Formula	Space group	System	Theory	Result
TiRhCuAl	No. 216	-	HSE06	volume 13.8 Å³ per atom
W2CoIr3	No. 166	at the lattice parameters of Nb2CoIr3	MS-PBEl	density of states within about 0.2 eV of the Fermi level 1.117 states/eV per atom; spin polarisation near the Fermi level -33.92 %; largest spin moment on one atom 1.429 μB